Relaxed structures from a DFT study of an ordered monolayer of the carboxylic acid C8H8O2 (R-COOH → RCOO* + H*, R = benzyl, H* on a surface anion) on bare monoclinic ZrO2(-111)

They can include metastable forms, forms that only their symmetry keeps from distorting, and reference structures, such as a clean host or a free molecule. Many lattices were held, and may come from another functional. Learned potentials proposed many of the starting structures, and made any amorphous part.

A slab (16 C, 16 H, 28 O and 12 Zr atoms), relaxed in rev-vdW-DF2 with the first 12 atoms held:
72
Lattice="6.3199 3.705 0 -5.6504 3.705 0 0 0 36" pbc="T T F"
O -3.968 3.232 1
O 5.032 4.147 1.446
O -1.214 4.237 1.537
Zr -2.443 2.347 1.899
O 2.582 4.364 1.926
O 1.8 2.027 2.142
Zr 3.832 2.599 2.155
Zr 0.589 0.353 2.428
Zr 0.657 3.833 2.431
O 0.226 5.848 2.948
O -0.562 2.257 3.149
O -3.377 3.098 3.498
O 3.766 2.965 4.138
O 1.045 3.903 4.528
O 0.254 0.317 4.753
Zr -0.11 5.778 5.069
O -1.4 4.166 5.24
Zr -0.267 2.308 5.335
Zr -3.359 3.564 5.512
O -2.223 1.727 5.589
Zr 2.815 3.858 5.774
O 1.816 1.877 6.111
O 1.648 5.689 6.301
O 4.528 2.927 6.649
O -0.266 2.741 7.392
O -3.006 3.554 7.739
O 2.518 3.83 7.916
Zr 1.481 1.774 8.245
O 0.19 0.185 8.375
Zr 1.969 5.788 8.504
Zr 4.525 3.257 8.687
O 0.048 5.177 8.693
Zr -1.235 3.642 9.023
O -2.381 5.456 9.308
O -2.326 1.615 9.455
O 0.511 2.639 9.841
H -2.266 1.625 10.437
O 1.759 6.286 10.611
H 0.626 2.83 10.843
O 5.29 3.333 10.813
O -1.593 3.658 11.173
C 0.818 6.873 11.264
C -0.824 3.786 12.219
O 0.354 3.352 12.269
H 1.271 0.816 12.385
H 2.994 5.361 12.419
C -5.154 3.76 12.609
H -0.381 0.605 12.981
H -2.474 4.749 13.173
H -0.927 5.581 13.272
C -1.405 4.584 13.367
C 2.632 5.524 13.435
C 1.678 6.519 13.681
H 3.855 3.957 14.268
H 0.358 2.662 14.418
C 3.116 4.735 14.479
C -1.206 4.099 14.79
C 1.212 6.691 14.993
C -0.283 3.12 15.172
H 6.11 3.754 15.2
H 2.924 1.759 15.495
C -1.991 4.704 15.783
C 2.662 4.927 15.785
C 1.7 5.905 16.037
C -0.156 2.752 16.514
H 3.05 4.311 16.599
H 0.568 1.98 16.793
H 1.317 6.053 17.05
C -1.854 4.349 17.124
C -0.935 3.365 17.496
H -2.478 4.834 17.88
H -0.829 3.078 18.545

A slab (16 C, 16 H, 28 O and 12 Zr atoms), relaxed in rev-vdW-DF2 with the first 12 atoms held:
72
Lattice="6.3199 3.705 0 -5.6504 3.705 0 0 0 36" pbc="T T F"
O -3.968 3.232 1
O 5.032 4.147 1.446
O -1.214 4.237 1.537
Zr -2.443 2.347 1.899
O 2.582 4.364 1.926
O 1.8 2.027 2.142
Zr 3.832 2.599 2.155
Zr 0.589 0.353 2.428
Zr 0.657 3.833 2.431
O 0.226 5.848 2.948
O -0.562 2.257 3.149
O -3.377 3.098 3.498
O 3.763 2.957 4.139
O 1.044 3.901 4.528
O 0.254 0.317 4.753
Zr -0.109 5.778 5.069
Zr -0.268 2.306 5.336
O -1.398 4.167 5.254
Zr -3.359 3.56 5.512
O -2.226 1.726 5.575
Zr 2.815 3.857 5.774
O 1.815 1.872 6.117
O 1.648 5.688 6.3
O 4.54 2.947 6.646
O -0.277 2.711 7.398
O -3.013 3.539 7.743
O 2.513 3.818 7.912
Zr 1.477 1.762 8.247
O 0.199 0.174 8.433
Zr 1.964 5.77 8.51
O 0.036 5.163 8.649
Zr 4.522 3.245 8.689
Zr -1.24 3.634 9.026
O -2.385 5.445 9.304
O -2.335 1.596 9.467
O 0.521 2.67 9.846
H -2.335 1.614 10.45
O 1.73 6.151 10.646
O 5.27 3.237 10.809
H 0.491 2.559 10.857
O -1.635 3.644 11.158
C 0.761 6.684 11.307
C -0.985 3.444 12.27
O 0.033 2.719 12.357
H 1.835 4.429 12.389
H 0.936 0.626 12.652
C 1.009 7.106 12.732
H 5.689 3.725 13.142
H -1.312 5.281 13.232
H -2.63 4.139 13.396
C 1.985 4.819 13.396
C -1.531 4.22 13.454
C 1.672 6.146 13.696
H 2.608 2.906 14.161
C 2.437 3.958 14.402
H -0.946 1.736 14.512
C -1.063 3.865 14.842
C -4.425 2.908 15.003
C -0.84 2.541 15.241
H -4.637 3.956 15.239
H -1.103 5.918 15.505
C 2.622 4.42 15.702
C -0.951 4.877 15.804
C 2.37 5.763 15.995
H 2.956 3.739 16.489
C -0.513 2.24 16.563
H -0.355 1.2 16.86
H 2.542 6.149 17.004
C -0.636 4.579 17.13
C -0.414 3.257 17.515
H -0.549 5.387 17.861
H -0.162 3.019 18.552

A slab (16 C, 16 H, 28 O and 12 Zr atoms), relaxed in rev-vdW-DF2 with the first 12 atoms held:
72
Lattice="6.3199 3.705 0 -5.6504 3.705 0 0 0 36" pbc="T T F"
O -3.968 3.232 1
O 5.032 4.147 1.446
O -1.214 4.237 1.537
Zr -2.443 2.347 1.899
O 2.582 4.364 1.926
O 1.8 2.027 2.142
Zr 3.832 2.599 2.155
Zr 0.589 0.353 2.428
Zr 0.657 3.833 2.431
O 0.226 5.848 2.948
O -0.562 2.257 3.149
O -3.377 3.098 3.498
O 3.774 2.991 4.14
O 1.053 3.917 4.522
O 0.248 0.316 4.756
Zr -0.107 5.775 5.067
O -1.412 4.167 5.184
Zr -0.27 2.318 5.31
Zr -3.371 3.568 5.522
O -2.208 1.724 5.635
Zr 2.799 3.872 5.785
O 1.808 1.887 6.102
O 1.637 5.693 6.338
O 4.503 2.864 6.662
O -0.175 2.917 7.333
O -3 3.599 7.681
O 2.53 3.869 7.923
Zr 1.472 1.791 8.234
O 0.189 0.214 8.323
Zr 4.553 3.31 8.646
Zr 2.057 5.811 8.619
Zr -1.219 3.739 8.914
O 0.129 5.295 8.998
O -2.074 1.728 9.174
O -2.373 5.489 9.229
O 0.414 2.64 9.878
H -1.87 1.515 10.123
O -3.986 3.325 10.432
H 0.959 3.266 10.426
O 2.249 4.341 10.707
O 4.377 3.644 10.997
O -1.868 3.594 11.099
C -3.091 3.383 11.354
C 3.154 3.728 11.373
H 2.61 1.956 12.298
C 2.708 3.006 12.632
H 2.218 5.886 12.728
H -1.029 2.018 12.767
C -3.563 3.148 12.774
H 1.698 3.357 12.894
H -0.374 5.755 12.871
H -4.365 3.879 12.98
C -1.284 2.503 13.712
C 3.626 3.064 13.827
C -0.735 6.221 13.793
C -2.524 3.141 13.869
H 0.597 1.992 14.619
C -0.367 2.484 14.76
H 1.073 5.836 14.903
C 0.069 6.264 14.93
C 3.164 3.638 15.019
C -2.821 3.726 15.107
H 2.151 4.048 15.056
H -3.786 4.217 15.252
C -0.669 3.078 15.986
C 5.255 3.139 16.113
C -1.906 3.693 16.161
C 3.97 3.677 16.157
H 0.061 3.058 16.801
H 0.247 6.873 16.997
H 3.596 4.141 17.073
H -2.157 4.171 17.11

A slab (8 C, 8 H, 26 O and 12 Zr atoms), relaxed in rev-vdW-DF2 with the first 12 atoms held:
54
Lattice="6.3199 3.705 0 -5.6504 3.705 0 0 0 36" pbc="T T F"
O -3.968 3.232 1
O 5.032 4.147 1.446
O -1.214 4.237 1.537
Zr -2.443 2.347 1.899
O 2.582 4.364 1.926
O 1.8 2.027 2.142
Zr 3.832 2.599 2.155
Zr 0.589 0.353 2.428
Zr 0.657 3.833 2.431
O 0.226 5.848 2.948
O -0.562 2.257 3.149
O -3.377 3.098 3.498
O 3.768 2.974 4.149
O 1.049 3.91 4.525
O 0.247 0.309 4.75
Zr -0.118 5.779 5.091
O -1.406 4.171 5.219
Zr -0.265 2.307 5.297
Zr -3.368 3.566 5.505
O -2.218 1.73 5.605
Zr 2.818 3.852 5.801
O 1.8 1.88 6.097
O 1.656 5.677 6.321
O 4.53 2.933 6.695
O -0.217 2.813 7.338
O -3.038 3.636 7.668
O 2.463 3.758 7.955
Zr 1.515 1.775 8.249
O 0.213 0.207 8.457
Zr 2.014 5.77 8.527
Zr 4.526 3.321 8.761
O 0.068 5.169 8.761
Zr -1.263 3.577 8.868
O -2.29 1.686 9.233
O -2.385 5.386 9.389
O 0.395 2.642 9.922
H 0.196 2.062 10.683
O 1.739 6.117 10.701
O 5.282 3.233 10.875
C 0.677 6.403 11.357
H -2.917 3.049 11.988
H -1.889 5.314 12.055
C -1.909 3.182 12.384
C -1.327 4.448 12.416
C -1.189 2.065 12.821
H 4.667 4.784 12.767
C 0.637 5.98 12.818
C -0.006 4.609 12.862
H 1.655 5.94 13.231
C 0.123 2.22 13.272
C 0.715 3.488 13.28
H 0.035 6.699 13.393
H 0.7 1.357 13.614
H 1.751 3.604 13.611

A slab (8 C, 8 H, 26 O and 12 Zr atoms), relaxed in rev-vdW-DF2 with the first 12 atoms held:
54
Lattice="6.3199 3.705 0 -5.6504 3.705 0 0 0 36" pbc="T T F"
O -3.968 3.232 1
O 5.032 4.147 1.446
O -1.214 4.237 1.537
Zr -2.443 2.347 1.899
O 2.582 4.364 1.926
O 1.8 2.027 2.142
Zr 3.832 2.599 2.155
Zr 0.589 0.353 2.428
Zr 0.657 3.833 2.431
O 0.226 5.848 2.948
O -0.562 2.257 3.149
O -3.377 3.098 3.498
O 3.771 2.971 4.138
O 1.047 3.919 4.524
O 0.243 0.314 4.752
Zr -0.101 5.78 5.057
O -1.398 4.167 5.211
Zr -0.274 2.315 5.345
Zr -3.361 3.58 5.514
O -2.217 1.724 5.627
Zr 2.792 3.861 5.77
O 1.798 1.881 6.084
O 1.656 5.701 6.318
O 4.514 2.893 6.647
O -0.212 2.832 7.399
O -2.982 3.659 7.698
O 2.443 3.775 7.877
Zr 1.517 1.785 8.251
O 0.215 0.192 8.359
Zr 2.071 5.782 8.511
Zr 4.548 3.332 8.607
Zr -1.249 3.628 9.013
O 0.137 5.233 9.014
O -2.24 1.579 9.139
O -2.348 5.501 9.343
O 0.461 2.593 9.923
O -4.064 2.974 10.528
H 0.828 2.819 10.797
O -1.947 3.447 11.151
C -3.155 3.159 11.408
H 0.397 5.41 12.303
C -3.585 3.022 12.857
C 1.108 4.787 12.854
H -0.241 3.114 12.963
H -4.469 3.668 12.984
C 0.751 3.489 13.227
C 2.366 5.302 13.198
H -2.779 3.387 13.509
C 1.653 2.693 13.939
C 3.275 4.482 13.877
H 4.262 4.876 14.14
C 2.923 3.183 14.248
H 1.361 1.696 14.268
H 3.636 2.56 14.794

A slab (8 C, 8 H, 26 O and 12 Zr atoms), relaxed in rev-vdW-DF2 with the first 12 atoms held:
54
Lattice="6.3199 3.705 0 -5.6504 3.705 0 0 0 36" pbc="T T F"
O -3.968 3.232 1
O 5.032 4.147 1.446
O -1.214 4.237 1.537
Zr -2.443 2.347 1.899
O 2.582 4.364 1.926
O 1.8 2.027 2.142
Zr 3.832 2.599 2.155
Zr 0.589 0.353 2.428
Zr 0.657 3.833 2.431
O 0.226 5.848 2.948
O -0.562 2.257 3.149
O -3.377 3.098 3.498
O 3.766 2.973 4.149
O 1.049 3.91 4.525
O 0.247 0.309 4.748
Zr -0.12 5.778 5.092
O -1.407 4.17 5.221
Zr -0.265 2.305 5.293
Zr -3.372 3.565 5.506
O -2.217 1.73 5.606
Zr 2.816 3.853 5.804
O 1.799 1.88 6.1
O 1.654 5.678 6.323
O 4.528 2.933 6.693
O -0.214 2.812 7.335
O -3.046 3.638 7.665
O 2.462 3.76 7.957
Zr 1.515 1.777 8.254
O 0.209 0.21 8.456
Zr 2.007 5.773 8.54
Zr 4.523 3.319 8.761
Zr -1.269 3.574 8.849
O 0.066 5.173 8.762
O -2.298 1.693 9.234
O -2.383 5.38 9.388
O 0.384 2.661 9.918
O 1.772 6.226 10.718
H 0.307 2.16 10.754
O 5.291 3.291 10.85
C 0.764 6.685 11.356
H 3.833 2.538 12.317
H -2.808 3.961 12.386
C 2.796 2.403 12.617
C -3.414 4.836 12.639
H 2.461 4.512 12.835
C 0.943 6.989 12.839
C 0.878 0.96 12.935
C 2.011 3.521 12.901
C 0.092 2.085 13.224
C 0.66 3.363 13.216
H 1.616 6.252 13.295
H -0.034 6.958 13.342
H 0.036 4.232 13.443
H -0.97 1.955 13.453
